At the transition-state theory on r2SCAN+rVV10 level, an isolated Au adatom at the B-type step (triangular microfacet) on Ir(111) (remark: this method missed its lab check on barriers; the program warned about an electronic state) shows a Γ_hop per path on the terrace at 25 °C of 1.5e+09 s⁻¹, a Γ_hop per path on the terrace at 100 °C of 5.8e+09 s⁻¹ and a Γ_hop per path on the terrace at 250 °C of 2.7e+10 s⁻¹.